ferroelectric orthorhombic HfO₂, Si–Ti complex (SiHf–TiHf), global-minimum configuration found for each charge state
functional: DD-r²SCAN
remark: not checked against measurements
defect relaxation volume for q = 0: -5.5 Å^3
slope of the defect formation energy versus biaxial strain in the (001) plane (tensile positive) for charge state 0: -2 meV/%
∂E_form/∂ε for [100] uniaxial loading with free lateral relaxation, tensile strain positive, charge 0: -104 meV/%

otherwise unpassivated InSb(110) surface, reaction Cl* → Cl(g) (desorption of a radical) at a surface In atom, with a bare neighbouring Sb atom, 1.80 nm² surface cell
functional: RPBE//r²SCAN+rVV10
remark: not checked against measurements
energy change on desorption: 2.46 eV

gaseous BH(tBu)2, name: bis(tert-butyl)borane
functional: ωB97M-V//ωB97X-D3(BJ)
remark: not checked against measurements; more diffuse functions might bind the anion more; the ion is at best metastable
electron affinity E(optimized neutral) − E(optimized anion): -0.34 eV
negative-ion vertical detachment energy: 0.03 eV

the reaction HCO* → CO* + H* on Al/Cu-terminated θ-CuAl2(101)
functional: harmonic transition-state theory on r²SCAN+rVV10//rev-vdW-DF2
remark: the same calculation in rev-vdW-DF2 missed its lab check on barriers; the surface itself rearranges
lg(k_fwd/s⁻¹) at 200 °C: 1.9
lg(k_fwd/s⁻¹) at 300 °C: 4.2
lg(k_fwd/s⁻¹) at 400 °C: 5.8